Computed values

* CuAu-ordered InGaSb2 (P-4m2): SevenNet-l3i5 (machine-learned potential) bulk modulus 32 GPa
* Cu6Sn2BiSb (P-6m2, No. 187): PBEsol formation energy 0.17 eV/atom
* MgAl2O4 spinel (Fd-3m): HSE06 electron effective mass 0.38 m_e
* PbHgTe2 (P4/mmm): BEEF-vdW formation energy -0.01 eV/atom
* ZrTaN2 (Pmma, No. 51): TM volume 11.2 Å³/atom
* Hf3Ru4Zn (R-3m, No. 166), (0001) in-plane biaxial strain of +1%: r2SCAN+D3(BJ)-ATM density of states within about 0.2 eV of the Fermi level 0.450 states/eV per atom, energy relative to the unstrained cell 3.417 meV/atom, mean in-plane stress, positive in tension 3.488 GPa
* AgCuIn2Bi4 (P3m1, No. 156): r²SCAN volume 27.5 Å³/atom
* HfSnS2Te2 (Imma, No. 74): PET-MAD-S 1.6 (machine-learned potential) lowest optical phonon at the zone centre (negative if imaginary) 43.39 cm⁻¹